Simulation summary

r2SCAN meta-GGA predicts that a neutral Sb-on-Bi antisite in BaZnBiSb [C2/m] (32-atom cell) has a mean outward displacement of first-shell atoms from the defect site of -0.030 Å and a largest host-atom relaxation distance of 0.031 Å.

PBE0 predicts that substitutional Na on the K site (Na$_{\mathrm{K}}$) in Cs$_{5}$KBi$_{2}$ [P-6m2, hexagonal] (substitution level 1/4) has a computed largest energy gap near the Fermi level of 0.815 eV and a computed energy separation between the highest filled and lowest empty states of 0.815 eV.